{"compound": "LaAuO", "space_group": "R-3m", "system": "(11-20) surface, 6.1 Å film", "method": "vdW-DF2", "remark": "doubtful: it includes the strain energy of another functional's geometry", "surface energy σ [J/m²]": 0.75}
{"compound": "KLiCrO4", "space_group": "I-4", "system": "(100)-oriented surface, slab thickness = 5.5 Å", "method": "DFT-PBEsol", "surface energy σ [J/m²]": 0.15}
{"compound": "CaGeSeO6", "space_group": "P312", "system": "(11-20)-oriented surface, slab thickness = 4.9 Å", "method": "MACE-MPA-0 (machine-learned potential)", "surface energy σ [J/m²]": 0.73}
{"compound": "Sc6Rh5Ge", "space_group": "Immm", "system": "(001)-oriented surface, slab thickness = 13.7 Å", "method": "DFT-PBEsol", "surface energy σ [J/m²]": 1.67}
{"compound": "Pb2SnS2Se", "space_group": "P-3m1", "system": "(10-10)-oriented surface, slab thickness = 10.9 Å", "method": "DFT-PBEsol", "surface energy σ [J/m²]": 0.39}
{"compound": "La4Sc", "space_group": "I4/mmm", "system": "(110)-oriented surface, slab thickness = 7.7 Å", "method": "DFT-PBEsol", "surface energy σ [J/m²]": 0.88}
{"compound": "SrZnGa2Sn", "space_group": "Imm2", "system": "(100)-oriented surface, slab thickness = 4.5 Å", "method": "DFT-PBEsol", "surface energy σ [J/m²]": 0.71}
{"compound": "MgZr2Ir3", "space_group": "P4/mmm", "system": "(101)-oriented surface, slab thickness = 12.4 Å", "method": "DFT-r2SCAN", "surface energy σ [J/m²]": 2.32}
{"compound": "BaSc2As2", "space_group": "I4/mmm", "system": "(100)-oriented surface, slab thickness = 6.6 Å", "method": "vdW-DF3-opt1", "remark": "doubtful: it includes the strain energy of another functional's geometry", "surface energy σ [J/m²]": 1.18}
{"compound": "BaHfP2", "space_group": "R-3m", "system": "(11-20)-oriented surface, slab thickness = 3.9 Å", "method": "DFT-HSE06", "remark": "doubtful: it includes the strain energy of another functional's geometry", "surface energy σ [J/m²]": 0.57}
{"compound": "LaZnAsN", "space_group": "P63mc", "system": "(11-20) surface, 4.0 Å film", "method": "GAM", "remark": "doubtful: it includes the strain energy of another functional's geometry", "surface energy σ [J/m²]": 0.49}
{"compound": "MoPd2", "space_group": "Cmcm", "system": "(100)-oriented surface, slab thickness = 8.2 Å", "method": "MACE-MPA-0 (machine-learned potential)", "surface energy σ [J/m²]": 1.89}
{"compound": "AgCu2", "space_group": "I4/mmm", "system": "(110)-oriented surface, slab thickness = 9.6 Å", "method": "DFT-r2SCAN", "surface energy σ [J/m²]": 1.30}
{"compound": "AuCu2Sn3", "space_group": "R-3", "system": "(11-20) surface, 10.9 Å film", "method": "HSEsol", "remark": "doubtful: it includes the strain energy of another functional's geometry", "surface energy σ [J/m²]": 0.88}
{"compound": "Nb4GeSe8", "space_group": "F-43m", "system": "(001)-oriented surface, slab thickness = 10.4 Å", "method": "DFT-r2SCAN", "surface energy σ [J/m²]": 0.27}
{"compound": "ZrRhCuIn", "space_group": "F-43m", "system": "(110)-oriented surface, slab thickness = 6.8 Å", "method": "DFT-PBEsol", "surface energy σ [J/m²]": 1.61}
{"compound": "Ti4TaAl5", "space_group": "P4/mmm", "system": "(101)-oriented surface, slab thickness = 8.3 Å", "method": "AM05", "remark": "doubtful: it includes the strain energy of another functional's geometry", "surface energy σ [J/m²]": 2.34}
{"compound": "In3GaAlSb5", "space_group": "Imm2", "system": "(100) surface, 4.5 Å film", "method": "DFT-r2SCAN", "surface energy σ [J/m²]": 0.41}
{"compound": "Pd2AsTe", "space_group": "P-6m2", "system": "(11-20) surface, 4.0 Å film", "method": "DFT-HSE06", "remark": "doubtful: it includes the strain energy of another functional's geometry", "surface energy σ [J/m²]": 0.40}
{"compound": "GdFe2B2", "space_group": "I4/mmm", "system": "(101)-oriented surface, slab thickness = 6.7 Å", "method": "HSEsol", "remark": "doubtful: it includes the strain energy of another functional's geometry", "surface energy σ [J/m²]": 1.65}
{"compound": "Fe3CoNi6", "space_group": "P21/m", "system": "(010) surface, 8.0 Å film", "method": "r2SCAN+rVV10", "remark": "doubtful: it includes the strain energy of another functional's geometry", "surface energy σ [J/m²]": 2.51}
{"compound": "CsCrTe2", "space_group": "R-3m", "system": "(11-20) surface, 4.1 Å film", "method": "DFT-HSE06", "remark": "doubtful: it includes the strain energy of another functional's geometry", "surface energy σ [J/m²]": 0.21}
{"compound": "La2AlSi", "space_group": "P2_1/m", "system": "(100)-oriented surface, slab thickness = 11.7 Å", "method": "WC", "remark": "doubtful: it includes the strain energy of another functional's geometry", "surface energy σ [J/m²]": 1.13}
{"compound": "Zn3Se2Te", "space_group": "I-4m2", "system": "(100)-oriented surface, slab thickness = 4.1 Å", "method": "DFT-r2SCAN", "surface energy σ [J/m²]": 0.30}
{"compound": "TaMoB", "space_group": "Cmcm", "system": "(001)-oriented surface, slab thickness = 4.7 Å", "method": "DFT-HSE06", "remark": "doubtful: it includes the strain energy of another functional's geometry", "surface energy σ [J/m²]": 3.78}
{"compound": "TaV2Fe3", "space_group": "P4/mmm", "system": "(101)-oriented surface, slab thickness = 10.7 Å", "method": "DFT-PBEsol", "surface energy σ [J/m²]": 3.23}
{"compound": "TiRhCoSn", "space_group": "F-43m", "system": "(110)-oriented surface, slab thickness = 4.4 Å", "method": "PET-OMat-S (machine-learned potential)", "remark": "not the ground state", "surface energy σ [J/m²]": 1.27}
{"compound": "antifluorite Li2S", "system": "(110)-oriented surface, slab thickness = 22.1 Å", "method": "LDA (VWN)", "remark": "doubtful: it includes the strain energy of another functional's geometry", "surface energy σ [J/m²]": 0.62}
{"compound": "In4Sn", "space_group": "P4/nbm", "system": "(001)-oriented surface, slab thickness = 13.1 Å", "method": "DFT-HSE06", "remark": "doubtful: it includes the strain energy of another functional's geometry", "surface energy σ [J/m²]": 0.40}
{"compound": "ScPtAgZn", "space_group": "F-43m", "system": "(110) surface, 9.0 Å film", "method": "DFT-HSE06", "remark": "doubtful: it includes the strain energy of another functional's geometry", "surface energy σ [J/m²]": 1.02}
{"compound": "WPd4Au", "space_group": "Pmmm", "system": "(110)-oriented surface, slab thickness = 6.8 Å", "method": "MS-PBEl", "remark": "doubtful: it includes the strain energy of another functional's geometry", "surface energy σ [J/m²]": 1.61}
{"compound": "MoGaO3", "space_group": "C2/c", "system": "(110)-oriented surface, slab thickness = 13.4 Å", "method": "PET-OMat-S (machine-learned potential)", "remark": "not the ground state", "surface energy σ [J/m²]": 1.12}